r2SCAN+rVV10 gives Al (110) on GdTaO4 (001), fit 2 a shortest distance across of 1.83 Å and an interface dipole of 0.484 eV.

r2SCAN+rVV10 predicts that Nb (110) on Cs2S3 (110) has a shortest distance across of 2.44 Å and an interface dipole of 1.45 eV.

r2SCAN+rVV10 predicts that Cu (100) on hexagonal ZnS (10-10), fit 3 has a shortest distance across of 2.26 Å and an interface dipole of -0.382 eV.

r2SCAN+rVV10 gives TiSi2 (021) [Cmcm] on Bi2GeTe4 (0001) a shortest distance across of 2.69 Å and an interface dipole of 0.333 eV.